DFT results

PET-OMAD-S (machine-learned potential) gives Rh5Zn4Al in P4/mmm a softest optical mode frequency at q = 0 (negative if unstable) of 70.72 cm^-1.
PET-OMat-S (machine-learned potential) gives CdTiN2 in #156 a softest optical mode frequency at q = 0 (negative if unstable) of -142.4 cm^-1.